Simulation summary

## dried a-SiO2 with strained, exposed Si sites and 1.4 free OH/nm², reaction HfCp(NMe2)3 → Hf(C5H5)(NMe2)2* + NMe2* (opening one of the surface's Si-O bonds; HfCp(NMe2)3 = (cyclopentadienyl)tris(dimethylamido)hafnium), 1.45 nm² periodic slab model
ωB97M-V//r2SCAN+rVV10 results
remark: r2SCAN+rVV10 missed its lab check on barriers; a lower path may exist; an unconfirmed saddle; one patch of a glass that a learned potential made; the adsorbed molecule has a nearly broken bond; the slab has a lower form
surface reaction barrier starting from the adsorbed state: 1.32 eV

## otherwise unpassivated GaAs(110) surface, reaction CH3* + H* → CH4(g) (recombinative desorption) at two top atoms that surface each other across a trough (Ga-CH3 and As-H), 1.35 nm² simulation cell
r2SCAN+rVV10 results
remark: this method missed its lab check on barriers
activation energy: 1.11 eV
reverse barrier from the adsorbed products: 1.86 eV

## β-Si3N4(0001) with 6.0 NH2 and 6.0 NH per nm², reaction N-H* + Hf(NEt2)4 → N-Hf(NEt2)3* + HNEt2 (first ligand exchange), 1.50 nm² cell
rev-vdW-DF2//r2SCAN+rVV10 results
remark: r2SCAN+rVV10 missed its lab check on barriers
barrier height referenced to the adsorbed state: 1.25 eV
ΔE‡ measured from the infinitely separated reactants: 0.46 eV
reverse barrier from the adsorbed products: 0.19 eV

## H-passivated Si(110), reaction SiH3CH3(g) + H* → SiH2CH3* + H2(g) (exchange with a surface group; the molecule's Si atom gives one of its own H atoms to the leaving group, and takes the surface's) at a surface Si atom, computational cell spanning 1.25 nm^2
RPBE//r2SCAN+rVV10 results
remark: not checked against measurements; a lower path may exist
E_act (adsorbed reactants → TS): 2.46 eV
energy of the activated complex with the isolated reactants taken as zero: 2.56 eV
reverse barrier from the adsorbed products: 2.21 eV
overall barrier for reaction and desorption, taken as the largest uphill energy difference from any earlier to any later state: 2.56 eV

## amorphous InGaZnO4 with 6.9 OH per nm², reaction O-SnBr3* + H2O → O-SnBr2(OH)* + HBr (co-reactant's ligand exchange; following O-H* + SnBr4 → O-SnBr3* + HBr; the grafted Sn is bonded to two O of the surface), 1.16 nm² cell
RPBE//r2SCAN+rVV10 results
remark: r2SCAN+rVV10 missed its lab check on barriers; a lower path may exist; one patch of a glass that a learned potential made; the barrier may be largely the molecule's release from another site; the saddle may be that of another motion
barrier height referenced to the adsorbed state: 1.59 eV
ΔE‡ measured from the infinitely separated reactants: 1.34 eV
E_b,rev from an intermediate state: 0.50 eV
energetic span of the reaction path, desorption included (largest rise from any state to a later one): 1.59 eV

## fluorine-functionalized amorphous Al2O3 at a coverage of 7.2 F/nm², reaction F* + HfCl4 → Cl* + HfFCl3, 1.11 nm² periodic slab model
rev-vdW-DF2//r2SCAN+rVV10 results
remark: r2SCAN+rVV10 missed its lab check on barriers; a higher saddle may lie on the way; a lower path may exist; includes a rearrangement of the surface; one patch of a glass that a learned potential made; other bonds change too; the saddle may be that of another motion; the slab has a lower form
surface reaction barrier starting from the adsorbed state: 0.62 eV

## amorphous HfO2 with 6.7 OH/nm², reaction O-[C4H12NSi]* + Hf(OtBu)4 → O-Hf(OtBu)3* + [C4H12NSi]OtBu (Hf(OtBu)4 = tetrakis(tert-butoxo)hafnium) at a full inhibitor layer of bis(dimethylamino)dimethylsilane (bound by SiMe2(NMe2)2 + H* → SiC4H12N* + C2H7N; 1.7 per nm²), 1.19 nm² periodic slab model
HSE06-D3(BJ)//r2SCAN+rVV10 results
remark: not checked against measurements; crowded by its periodic images; from a constrained structure, not a true saddle; one patch of a glass that a learned potential made
surface reaction barrier starting from the adsorbed state: 2.67 eV

## otherwise H-covered Si(110), reaction GeH3* → GeH* + H2(g) (elimination from an adsorbed fragment; the group's H leaves with one of its own H atoms) at two bonded surface atoms (Ge-GeH3 and Ge-H), 1.25 nm² cell
rev-vdW-DF2//r2SCAN+rVV10 results
remark: not checked against measurements; a higher saddle may lie on the way; the saddle covers only part of the step; the surface rearranged as it relaxed
activation energy: 1.56 eV
reverse barrier from the adsorbed products: 0.37 eV